Simulation summary

- VZr2N3 [P-3m1]: MACE-MPA-0 (machine-learned potential) elastic tensor component C44 117.6 GPa, Poisson's ratio (Voigt–Reuss–Hill average) 0.294, polycrystalline longitudinal sound velocity 7.500 km s⁻¹, polycrystalline transverse sound velocity 4.054 km s⁻¹, θ_D from elastic constants 603.4 K